According to RPBE at r2SCAN's lattice, C on Si's site next to interstitial H in β-Si3N4 in P63/m (charge -1, Cs symmetry, local vibrational mode: the 2nd highest of 4 found about its light atoms, a bend or wag of H across its bond to C) (remark: the defect has a further local mode, which wasn't calculated) has a harmonic wavenumber of 1390 cm-1.
At the ωB97M-V/SMD//B3LYP-D4 level, the intermediate in the aqueous cleavage of the Si-O bond of Si(OSiH3)F2-OSiH3 (a cluster model of SiO2) by H2O2 (keeping its O-O bond) (3 further explicit waters, etchant at 1 mol/L, associative path; at this point: adduct) shows a Si-O Wiberg bond order (bond to the leaving group) of 0.67, an intrinsic atomic orbital charge on the central Si of 1.96 e and an intrinsic atomic orbital charge on the leaving O of -1.01 e.